Computed values

| compound | symmetry | system | method | strain energy [meV/atom] | direction-averaged in-plane stress σ_ip (positive for tension) [GPa] |
|---|---|---|---|---|---|
| magnesite (magnesium carbonate) | R-3c, rhombohedral | (11-20) plane strained biaxially by +1.5% | MACE-MPA-0 (machine-learned potential) | 2.750 | 2.916 |